Crystal & Space group & System & Functional & Result \\
\hline
LiRuF6 & R-3 & bands: r2scan & constrained RPA (on r²SCAN's bands without spin) & U_cRPA (frontier d bands) 5.2 eV; J_H (cRPA, frontier d bands) 0.31 eV; correlation strength U/W of the frontier d bands from constrained RPA 13.53; ion-to-ion electron-transfer cost over the orbitals' spread due to hopping 16.42 \\
monoclinic K2AgF4 & - & bands: r2scan & constrained RPA (on r²SCAN's bands without spin) & U_cRPA (frontier d bands) 3.0 eV; correlation strength U/W of the frontier d bands from constrained RPA 6.50; ion-to-ion electron-transfer cost over the orbitals' spread due to hopping 6.57 \\
t-LiFeO2 & Pna2_1 & bands: r2scan & constrained RPA (on r²SCAN's bands without spin) & U_cRPA (frontier d bands) 5.4 eV; J_H (cRPA, frontier d bands) 0.47 eV; correlation strength U/W of the frontier d bands from constrained RPA 1.81; ion-to-ion electron-transfer cost over the orbitals' spread due to hopping 4.04 \\
SrRu2O6 & P-31m & bands: r2scan & constrained RPA (on r²SCAN's bands without spin) & U_cRPA (frontier d bands) 3.0 eV; J_H (cRPA, frontier d bands) 0.25 eV; correlation strength U/W of the frontier d bands from constrained RPA 1.29; ion-to-ion electron-transfer cost over the orbitals' spread due to hopping 1.53 \\